r2SCAN+rVV10 run on Co-Pd-Ni compound Co₂Pd₃Ni₄ (space group C2/m), (001) facet, 11.0 Å film finished: density of states within about 0.2 eV of the Fermi energy = 1.002 states/eV per atom, spin polarisation in the vicinity of the Fermi level = -75.53 %, largest local spin magnetic moment μ_spin = 2.251 μB
r2SCAN run on titanium cobalt germanide (TiCoGe₂) (space group P4/nmm), (100) facet, 9.2 Å film finished: density of states within about 0.2 eV of the Fermi energy = 0.574 states/eV per atom
HSE06 run on Fe-Co-Ni compound FeCo₆Ni₂, (001)-cut slab, about 10 Å thick (on the ordered crystal's own axes), with Mn for the outermost Co finished: density of states within about 0.2 eV of the Fermi energy = 0.196 states/eV per atom, spin polarisation in the vicinity of the Fermi level = 18.89 %, largest local spin magnetic moment μ_spin = 3.998 μB
r2SCAN+rVV10 run on rubidium palladium fluoride (RbPdF₆) (space group R-3m) finished: density of states within about 0.2 eV of the Fermi energy = 1.251 states/eV per atom